DFT results

r2SCAN+rVV10 predicts that Cs2SrU3Se8 (R3m, #160) has a mean Bader charge on cesium atoms of 0.83 e, a mean Bader charge on strontium atoms of 1.49 e, a mean Bader charge on uranium atoms of 1.98 e and a mean Bader charge on selenium atoms of -1.14 e.

r²SCAN gives Sr3Pd7Zn2 (R-3m) a mean Bader charge on strontium atoms of 1.35 e, a mean Bader charge on palladium atoms of -0.66 e and a mean Bader charge on zinc atoms of 0.28 e.

r²SCAN gives HgBeS2 (Pmn2_1, #31) a mean Bader charge on mercury atoms of 0.60 e, a mean Bader charge on beryllium atoms of 1.68 e and a mean Bader charge on sulfur atoms of -1.14 e.

r²SCAN predicts that La3YS4 (Cmmm, #65) has a mean Bader charge on lanthanum atoms of 1.54 e, a mean Bader charge on yttrium atoms of 1.81 e and a mean Bader charge on sulfur atoms of -1.61 e.

r²SCAN predicts that CaLa2IrO6 (P2_1/c, #14) has a mean Bader charge on calcium atoms of 1.53 e, a mean Bader charge on lanthanum atoms of 2.14 e, a mean Bader charge on iridium atoms of 1.73 e and a mean Bader charge on oxygen atoms of -1.26 e.

r²SCAN predicts that RhPdAuSn (Pmmm, #47) has a mean Bader charge on rhodium atoms of -0.28 e, a mean Bader charge on palladium atoms of -0.23 e, a mean Bader charge on gold atoms of -0.40 e and a mean Bader charge on tin atoms of 0.91 e.

r2SCAN+rVV10 predicts that ytterbium oxybromide (P4/nmm, #129) has a mean Bader charge on ytterbium atoms of 2.10 e, a mean Bader charge on oxygen atoms of -1.34 e and a mean Bader charge on bromine atoms of -0.75 e.

r²SCAN predicts that Y2AuGe2 (C2/m, #12) has a mean Bader charge on yttrium atoms of 1.61 e, a mean Bader charge on gold atoms of -1.20 e and a mean Bader charge on germanium atoms of -1.02 e.

r²SCAN gives ZrTi2CuN (P4/mmm) a mean Bader charge on zirconium atoms of 1.44 e, a mean Bader charge on titanium atoms of 1.17 e, a mean Bader charge on copper atoms of -1.68 e and a mean Bader charge on nitrogen atoms of -2.10 e.

r²SCAN gives CaCu2ZnSi (Imm2, #44) a mean Bader charge on calcium atoms of 1.41 e, a mean Bader charge on copper atoms of -0.43 e, a mean Bader charge on zinc atoms of -0.06 e and a mean Bader charge on silicon atoms of -0.49 e.

r²SCAN predicts that BaPtO3 (C2/m) has a mean Bader charge on barium atoms of 1.63 e, a mean Bader charge on platinum atoms of 1.48 e and a mean Bader charge on oxygen atoms of -1.04 e.

r²SCAN gives CrFeNi3 (C2/m, #12) a mean Bader charge on chromium atoms of 0.61 e, a mean Bader charge on iron atoms of 0.38 e and a mean Bader charge on nickel atoms of -0.33 e.

r²SCAN predicts that MgZrMoO6 (P4_2nm, #102) has a mean Bader charge on magnesium atoms of 1.77 e, a mean Bader charge on zirconium atoms of 2.70 e, a mean Bader charge on molybdenum atoms of 2.94 e and a mean Bader charge on oxygen atoms of -1.24 e.

r²SCAN predicts that AgIn(SeO3)2 (Pnma, #62) has a mean Bader charge on silver atoms of 0.74 e, a mean Bader charge on indium atoms of 2.07 e, a mean Bader charge on selenium atoms of 2.07 e and a mean Bader charge on oxygen atoms of -1.16 e.

r²SCAN predicts that Ba3In9Bi2 (Immm, #71) has a mean Bader charge on barium atoms of 1.23 e, a mean Bader charge on indium atoms of -0.28 e and a mean Bader charge on bismuth atoms of -0.57 e.

r2SCAN+U predicts that SrV4O10 (Cm, #8) has a mean Bader charge on strontium atoms of 1.71 e, a mean Bader charge on vanadium atoms of 2.26 e and a mean Bader charge on oxygen atoms of -1.07 e.